Calculated properties

| Compound | Symmetry | System | Functional | Remark | Result |
|---|---|---|---|---|---|
| NbTi2Ge2(100) | P4/mbm, tetragonal | 6.8 Å film | BEEF-vdW | - | DOS near EF (about ±0.2 eV) 1.132 states/eV per atom |
| SnSb2Te4 | R-3m, rhombohedral | Re at the Sb position (Re(Sb)), 1 in 8 | rMS-RPBEl | doubtful: it includes the strain energy of another functional's geometry | substitution energy 2.03 eV |
| 1T-vanadium(IV) selenide | - | - | HSE06+D3(BJ) | - | maximum atom-resolved spin moment 1.379 μ_B |
| NiMgN(110) | P4/mmm, tetragonal | 13.2 Å film | PBEsol | - | magnetic moment per atom 0.02 μB per atom |
| GaTa5Si2 | I4/mcm, tetragonal | neutral Ga-site vacancy (V(Ga)), 32-atom cell, from the pure elements | SCAN+rVV10 | doubtful: it includes the strain energy of another functional's geometry | formation energy 4.59 eV |
| MnBaP2Se8(10-10) | P-3, trigonal | 10.5 Å film | r²SCAN+rVV10 | - | magnetic moment per atom 0.25 μB per atom |
| Al2B4SbAs5 | Cm, monoclinic | - | PBEsol | - | cell parameter a 13.35 Å; b 3.531 Å; c lattice constant 9.037 Å; density 4.806 g/cc; ⟨dNN⟩ 2.155 Å; conventional-cell β 105.6 ° |
| Cu3NiMg2 | R-3m, rhombohedral | neutral Cu-site vacancy (V(Cu)), 24-atom cell, from the pure elements | r²SCAN | - | formation energy 1.30 eV |
| Sc2InN3 | C2/c | - | r²SCANh | - | computed maximum bandgap in the neighbourhood of the Fermi energy 2.440 eV; computed HOMO-LUMO gap 2.440 eV |
| Ni5PdSe8 | I-4m2, tetragonal | neutral native Se interstitial (Se(i)), 28-atom cell | r²SCAN | - | maximum host-atom displacement 1.849 Å |
| Y2CsF7 | Cmmm, orthorhombic | neutral F-site vacancy (V(F)) (site 3 of 3), 40-atom cell | LDA | - | total magnetization of the cell 1 μ_B; maximum atom-resolved spin moment 0.484 μ_B |
| layered perovskite SRO214(001) | I4/mmm, tetragonal | 19.0 Å film | PBEsol | - | computed band gap 0.00 eV |